First-principles data

compound & case & theory & remark & result \\
\hline
bare Mo(110) & Zn atom (bonded to 4 Mo of the surface) of the adsorbed product of the step ZnEt* → Zn* + Et* (earlier: ZnEt2 dissociates at its bond to Et), coverage 0.89 per nm² & r2SCAN ΔSCF on r2SCAN+rVV10 geometries & its lab check passed, but had no case like this; its calibration, in a metal, may not carry over; the product may have lower forms & core-level Zn 2p3/2 binding energy (from the Fermi level, calibrated to one measured line) 1021.06 eV \\
adsorbate-free wurtzite-type ZnO(10-10) & surface Zn atom (bonded to 3 O, and to O of the adsorbate; 0.1 Å below the adsorbate-free surface's top heavy atom) beside the adsorbed product of the step MoO2Cl2 → MoO2Cl* + Cl*, surface concentration Γ = 0.75 nm⁻² & HSE06 ΔSCF on r2SCAN+rVV10 geometries & its lab check passed, but had no case like this; its calibration, in a metal, may not carry over; the product may have lower forms & core-level Zn 2p3/2 binding energy (from the vacuum level of the adsorbate-free surface, calibrated to one measured line) 1026.37 eV \\